Calculated properties

[DD-PBE0] F-doped amorphous In-Zn-O (one F_O, In:Zn = 5:1), at an O site originally bonded to In at 2.08 Å, In at 2.17 Å, In at 2.28 Å, In at 2.29 Å, Fermi level at the conduction band minimum, against ½F2 and ½O2 (remark: a learned potential made the glass; not checked against measurements; one site in one model): defect formation energy, q = +1 = -1.24 eV, defect formation energy, q = -1 = -0.36 eV
[B2GP-PLYP-D3(BJ)//ωB97X-D3(BJ)] gas-phase ion-pair formation e⁻ + WCp(CO)(NO) → WCp(NO)⁻ + CO⁺ + e⁻ (remark: not checked against measurements; a ground state's spin is unsure; spin-contaminated): thermodynamic threshold (T = 0 K) = 15.79 eV
[ωB97M(2)//PBE0-D3(BJ)] the gas-phase reaction Mg(Me-amd)2 + H2O → Mg(OH)(Me-amd) + HMe-amd, Me-amd: N,N'-dimethylacetamidinato (remark: not checked against measurements): ΔH_298K for the reaction = 50.2 kJ mol⁻¹
[one-shot HSE06 on r²SCAN+rVV10 orbitals and geometries] unsupported 8-cation-layer (011) slab cleaved from ferroelectric o-ZrO₂ (Pca21), polar axis c, at +1.5% biaxial strain, bare, faces named by its polarization as cut (remark: not checked against measurements; the film left that phase as it relaxed, and what it became depends on the search; the k-mesh can miss a band edge): ionisation potential at the positive polar surface = 7.05 eV, IP on the negative side of the polarization = 7.04 eV, E_vac − E_CBM at the positive polar face = 1.63 eV, electron affinity of the negative polar surface = 1.62 eV, calculated bandgap (counting any surface states) = 5.42 eV
[ωB97M(2)//PBE0-D3(BJ)] gaseous MoI3: energy of the broken-symmetry doublet relative to the quartet = 66.8 kJ mol⁻¹
[PBEsol on r²SCAN geometries] nickel monosilicide (NiSi) in Pnma, No. 62, interstitial iron (Feᵢ) (remark: not checked against measurements; it pushes an atom of Ni off its site): E_sol(Fe) vs. bulk Fe = 0.75 eV
[ωB97X-D3(BJ)] entrance-channel complex of the gas-phase ScCl₃ + SiH₃N(CH₃)₂ → Sc(N(CH₃)₂)Cl₂ + SiH₃Cl exchange reaction, singlet: d(Si–Cl) for the bond formed by the reaction = 3.50 Å, MBO(Si–Cl) for the bond formed during the reaction = 0.03
[PBEsol on r²SCAN geometries] initially bare monoclinic HfO2(-111), then modified (O replaced by 2 Br: 0.8 per nm²), recoil ejection of Br from the surface, kick along the outward normal to the Br atom, which has 2 Br-Hf bonds to the surface and lies 0.20 Å below the highest atom, 1.31 nm² cell at 0 K (remark: not checked against measurements): energy cost of removing a neutral bromine atom with all atomic positions fixed = 5.21 eV
[r²SCAN-D4//ωB97X-D3(BJ)] gas-phase dissociative electron attachment e⁻ + MnCp(NH2) → MnCp + NH2⁻ (remark: not checked against measurements): thermodynamic threshold (T = 0 K) = 2.55 eV
[PBEsol ΔSCF on HSE06 geometries] SiO2 on Si(001) (model 3), O atom (bonded to 2 Si at 1.56 to 1.75 Å with an angle of 136°; 2.3 Å from the defect's centre; 3.1 Å into the amorphous SiO2 from the interface) at interstitial H (charge -1; 4.5 Å into the amorphous SiO2 from the interface) in a stack (remark: atoms' shifts narrowly missed their lab check; one small model of the interface): O 1s binding energy shift with respect to the same atom without the defect = -2.54 eV, O 1s binding-energy shift excluding final-state screening, vs. the same atom with no defect = -2.23 eV, O 1s chemical shift due to final-state effects, relative to the same atom in the defect-free system = -0.31 eV
[LAK on r²SCAN geometries] amorphous In-Ga-Zn-O (In:Ga:Zn = 1:3:6), Ga atom (bonded to 4 O; 3.20 Å from the defect) at interstitial H (charge -1; as a hydroxyl; nearest metals Ga at 2.4 Å, Zn at 2.5 Å, Zn at 2.6 Å, Zn at 2.7 Å and Ga at 2.9 Å) (remark: such values missed their lab check; a learned potential made the glass; metals trap two of the electrons, and in HSE06 such forms are almost never as stable as charge +1; includes a lasting rearrangement of the glass): NQCC C_Q for Ga-71 = -14.8 MHz
[transition-state theory on HSE06-D3(BJ)//r²SCAN+rVV10] strained Si₀.₅Ge₀.₅(001)-(2×1):H, lattice-matched in plane to Si (strain −2.0%), reaction H* + H* → H2(g) (recombinative desorption) at neighbouring atoms of two dimers in one row (Si-H and Si-H), 2.36 nm² cell (remark: r2SCAN+rVV10 missed its lab check on barriers; one random arrangement of the alloy): log k (base 10, s⁻¹), 400 °C = -3.0, log k (base 10, s⁻¹), 600 °C = 1.0, log k (base 10, s⁻¹), 800 °C = 3.5, log k (base 10, s⁻¹), 1000 °C = 5.3